We ran PBEsol ΔSCF on HSE06 geometries on a Hf atom (bonded to 6 O at 2.02 to 2.24 Å; 2.1 Å from the defect's centre; 4.0 Å into the monoclinic HfO2 from the interface) at an O vacancy (charge -1; spin moment 1 μB; 2.5 Å into the monoclinic HfO2 from the interface) in a stack of HfO2 (monoclinic, (001) orientation) on SiO2 (amorphous) (remark: atoms' shifts narrowly missed their lab check; one small model of the interface; the frozen core made Hf's shifts 21% too large in test molecules) and found that its Hf 4f initial-state BE shift relative to the average for atoms inside pristine monoclinic HfO2 is -0.77 eV.